Simulation summary

When cubic FeSe$_2$ is calculated with HSE06 hybrid DFT, the computed band gap is 1.6 eV. When FeSe2 (Pnnm) is measured, the band gap is 0.9 eV.
When trigonal SnHgSe$_2$ (P3m1) is calculated with HSE06 hybrid DFT, the computed band gap is 0.4 eV.
When trigonal InSi$_2$AsSe$_6$ (P$\bar{3}$1c) is calculated with r2SCAN+rVV10, the computed band gap is 1.0 eV.
When tetragonal NbBa$_2$TlO$_6$ (I4/m) is calculated with HSE06 hybrid DFT, the computed band gap is 3.6 eV.
We ran HSE06 hybrid DFT on tetragonal BiTlS$_4$ (P4/nbm) and found that its computed band gap is 0.8 eV.
We ran HSE06 hybrid DFT on monoclinic GaIn$_2$Cu$_3$Se$_6$ (C2) and found that its computed band gap is 0.9 eV.
When monoclinic SrBrF$_5$ (P2$_1$/m) is calculated with PBE0, the computed band gap is 6.2 eV.
We ran HSE06 hybrid DFT on rhombohedral Ga$_4$ZnP$_4$S (R3m) and found that its computed band gap is 2.3 eV.